Calculated properties

| Compound | Symmetry | System | Theory | Remark | Result |
|---|---|---|---|---|---|
| ZrSnS4 | Imma | (110) surface, 10.2 Å film | DFT (r2SCAN) | - | ionization energy 6.4 eV |
| orthorhombic plumbous chloride | - | (010) surface plane, 6.7 Å thick | DFT (PBE) | - | ionization energy 7.2 eV |
| MnRu3 | P63/mmc | - | DFT-LDA | - | density of states within about 0.4 eV of the Fermi level 0.911 states/eV per atom |
| beta-Si3N4 | P63/m | neutral N interstitial, 28-atom cell, Si-rich | PET-OMat-S (machine-learned potential) | - | formation energy 7.0 eV |
| monoclinic N3 Ti2 Zr1 | C2/m, No. 12 | (100) surface plane, 6.5 Å thick | DFT (r2SCAN) | - | work function 2.3 eV |
| cubic gold | Fm-3m, No. 225 | (001) surface plane, 10.2 Å thick | PBE+D3 | - | density of states within about 0.2 eV of the Fermi level 0.227 states/eV per atom |
| tetragonal C1 N1 Ti2 | P4/mmm, No. 123 | neutral titanium vacancy (next to 2 C and 4 N), 32-atom supercell, elemental reference states | PET-MAD-S 1.6 (machine-learned potential) | - | formation energy 5.6 eV |
| orthorhombic Cu3 S2 Se2 Ta1 | Cmm2, No. 35 | - | rSCAN | doubtful: it includes the strain energy of another functional's geometry | energy of mixing from Cu3TaS4 and Cu3TaSe4 in the P-43m structure -3.367 meV/atom |